| Crystal | Symmetry | Functional | Result |
|---|---|---|---|
| Y2SbO2 | I4/mmm | DFT (r2SCAN) | plasma frequency 4.77 eV; rms Fermi velocity 11.6 ×10⁵ m/s; resistivity times mean free path 25.0 ×10⁻¹⁶ Ω m²; lowest plasma frequency 0.32 eV; highest plasma frequency 5.84 eV; resistivity times mean free path along best axis 16.7 ×10⁻¹⁶ Ω m² |
| CoTi$_4$Te$_4$ | Ibam, no. 72 | r²SCAN+rVV10 | states at Fermi level with spin-orbit coupling 0.44 per eV per atom |
| ZrAs2 | P4/nmm | DFT (r2SCAN) | states at the Fermi level 0.34 per eV per atom |
| PrMn$_2$Si$_2$ | I4/mmm, no. 139 | DFT (r2SCAN) | nearest neighbours (Si–Si) 2.47 Å; nearest neighbours (Mn–Si) 2.49 Å; nearest neighbours (Pr–Si) 3.18 Å |
| K2NaTlBr4 | P2/m | r²SCAN+rVV10 | mean Bader basin volume (K) 21.8 Å³; mean Bader basin volume (Na) 10.7 Å³; mean Bader basin volume (Tl) 31.9 Å³; mean Bader basin volume (Br) 44.8 Å³ |
| NaLi2CeI6 | R3 | r²SCAN+U | computed band gap 2.11 eV |
| Mn$_3$Ru | Cmcm, no. 63 | DFT (r2SCAN) | magnetisation 0.82 T; spin polarisation at Fermi level 20 % |
| La$_4$NiPd$_3$ | Pmm2, no. 25 | DFT (r2SCAN) | field gradient Vzz (Ni) -2.65 ×10²¹ V/m²; field gradient's asymmetry (Ni) 0.26; quadrupole coupling size (Ni) 10.4 MHz; highest NQR line (Ni) 5.25 MHz |
| HfRh$_5$In$_4$ | P4/mmm, no. 123 | DFT (r2SCAN) | absorption of a small sphere in water (400 to 700 nm) 17 μm²/μm³; absorption of a small sphere in water (700 to 1350 nm) 6.9 μm²/μm³ |
| BaZr4(PO4)6 | R-3 | DFT (r2SCAN) | hydrostatic bulk modulus 57.1 GPa |
| Ca$_5$Pd$_6$Sn | Immm, no. 71 | DFT (r2SCAN) | width of hyperbolic range 0.00 eV; mean interband ε2 from 800 to 2500 nm 40 |
| SrTiVO$_5$ | C2/c, no. 15 | r²SCAN+U | mean electron mass 1.30 electron masses |
| PrNiO$_3$ | R-3c, no. 167 | r²SCAN+U | interband ε2 (3 eV) 2.5; interband ε2 (5 eV) 1.1 |
| Yb$_2$Cd(BO$_3$)$_2$ | C2/m, no. 12 | DFT (r2SCAN) | field gradient Vzz (Cd) -8.55 ×10²¹ V/m²; field gradient's asymmetry (Cd) 0.65; field gradient Vzz (B) 2.64 ×10²¹ V/m²; field gradient's asymmetry (B) 0.14; quadrupole coupling size (B) 2.59 MHz; highest NQR line (B) 1.30 MHz |
| TlMnInF$_6$ | P-31c, no. 163 | r²SCAN+U | volume 18.1 Å³ per atom |
| La$_3$ScIn$_2$ | Ibam, no. 72 | DFT (r2SCAN) | mean Bader basin volume (La) 29.4 Å³; mean Bader basin volume (Sc) 17.7 Å³; mean Bader basin volume (In) 44.6 Å³ |